Within PW91, a (100) slab of CoCuBaAs2 (space group I-4m2) (4.1 Å slab) is found to have a theoretical energy gap of 0.0 eV.
Within PBEsol, D023 ZrAl3 (space group I4/mmm) is found to have an average DOS within approximately ±0.2 eV of the Fermi level of 0.268 states/eV per atom.